| compound | symmetry | experiment | method | remark | result |
|---|---|---|---|---|---|
| trigonal SnInTlCl6 | P312 | - | r2SCAN+rVV10 | - | in-plane (ab) hole effective mass 5.1 m0; mh* along c 4.2 m0 |
| orthorhombic Ir2SrB2 | Fddd | - | DFT (r2SCAN) | - | mean imaginary dielectric constant ε₂ due to interband transitions at wavelengths of 800 to 2500 nm 22 |
| orthorhombic Ga4HCl6 | Pmn21 | - | r2SCAN+rVV10 | - | Ga 4s electron count per atom (filled states) 1.5; mean energy of the filled gallium 4s states measured from the valence band edge -3.50 eV; Ga 4p electron count per atom (filled states) 1.2; H 1s electron count per atom (filled states) 1.1; mean energy of the filled hydrogen 1s states measured from the valence band edge -3.46 eV; Cl 3p electron count per atom (filled states) 5.4 |
| tetragonal IrWTa2 | P4/mmm | - | DFT (r2SCAN) | - | atomic volume 16 A^3/atom |
| orthorhombic MnLaKTe3 | Cmcm | - | r2SCAN+rVV10 | - | formation energy -1.3 eV per atom |
| monoclinic UAg2Tl2S4 | C2/m | - | DFT (r2SCAN) | - | modulus of the U atomic spin moment with SO coupling 1.83 μB; net μ_spin (SOC) 1.91 μB per formula unit |
| CaLaH5 | I41md | - | r2SCAN shifted to the HSE06 gap | - | long-wavelength limit of the optical refractive index n∞ 2.28; ε∞ 5.21; refractive index at 589 nm 2.45; Δn (long-wavelength limit) 0.015; 589 nm birefringence 0.002; direct absorption onset at α = 1 μm⁻¹ 3.04 eV |
| monoclinic AcKRb2Cl6 | P21/c | - | r2SCAN+rVV10 | - | Rb 4p electron count per atom (filled states) 6.0; mean energy of the filled rubidium 4p states measured from the valence band edge -8.11 eV; K 3p electron count per atom (filled states) 6.0; mean energy of the filled potassium 3p states measured from the valence band edge -10.61 eV; Ac 6d electron count per atom (filled states) 1.6; Ac 5f electron count per atom (filled states) 0.5 |
| orthorhombic Au2IrCa5 | Pbam | - | DFT (r2SCAN) | - | atomic volume 27 A^3/atom |
| orthorhombic Pb2BaTlCl8 | Pmmm | - | hybrid DFT (HSE06) | - | theoretical Eg 0.8 eV |
| tetragonal AlCoMg30O32 | P4/mmm | - | r2SCAN+U | - | formation energy -3.0 eV per atom |
| trigonal CdTlTeCl | P3m1 | - | r2SCAN+rVV10 | - | formation energy -0.8 eV per atom |
| tetragonal Rh4LuB4 | I41/acd | band gap 0 eV (body-centred tetragonal, a metal, no gap) | DFT (r2SCAN) | - | theoretical Eg 0.0 eV |
| orthorhombic UCoO4 | Imma | - | hybrid DFT (HSE06) | - | theoretical lowest direct bandgap 2.87 eV; theoretical E_gap with SO coupling 2.62 eV |
| monoclinic PmNdTl2Se4 | P2/m | - | r2SCAN+rVV10 shifted to the HSE06 gap | 4f levels left out | theoretical absorption threshold measured from the band-gap energy 1.02 eV; direct absorption onset at α = 10 μm⁻¹ 3.42 eV; direct absorption coefficient at 589 nm 0.00 per μm; ideal PCE at 0.5 μm absorber thickness (direct transitions only) 5.4 % |
| LiLa2Ge4Si2 | Cmmm | - | DFT (r2SCAN) | - | dNN(Li–Ge) 2.42 Å; nearest-neighbour spacing d(Si–Si) 2.44 Å; dNN(La–Ge) 3.12 Å |
| triclinic C13H13NOSe | P-1 | - | r2SCAN+rVV10 | - | electron effective mass at 5° from [1−10] 15 m0; electron effective mass at 31° from [110] 19 m0; me* at 17° from c 31 m0 |
| orthorhombic Hg2K2F7 | Cmmm | - | DFT (r2SCAN) | - | atomic volume 17 A^3/atom |
| monoclinic TiRhEu2O6 | C2/m | - | DFT (r2SCAN) | - | magnetization 1.28 T; spin polarization of the density of states at the Fermi level 100 % |
| Ce2NbReN6 | P21/c | - | DFT (r2SCAN) | - | absolute value of the nuclear quadrupole coupling constant of rhenium 373 MHz; maximum rhenium nuclear quadrupole resonance (NQR) frequency 112 MHz |
| Hg3USe2F6 | C2/m | - | r2SCAN+rVV10 | - | energy above the convex hull 39 meV/atom; cohesive energy per atom 3.76 eV per atom; D_calc 7.57 g/cc; ΔHf (incl. SOC) -2.190 eV per atom |
| rhombohedral Pt2FrSe3 | R-3m | - | r2SCAN+rVV10 | - | dNN(Pt–Se) 2.45 Å; dNN(Fr–Pt) 3.60 Å |
| rhombohedral PuCeO4 | R-3m | - | r2SCAN shifted to the HSE06 gap | - | theoretical absorption threshold measured from the band-gap energy 0.41 eV; direct absorption onset at α = 10 μm⁻¹ 2.99 eV; direct absorption coefficient at 589 nm 0.00 per μm; ideal PCE at 0.5 μm absorber thickness (direct transitions only) 4.6 % |
| Ti4AlSi7 | I-4m2 | - | DFT (r2SCAN) | - | reflectivity for light of wavelength 450 nm 51 %; reflectivity for light of wavelength 550 nm 53 %; reflectivity for light of wavelength 633 nm 54 %; reflectivity for light of wavelength 650 nm 54 % |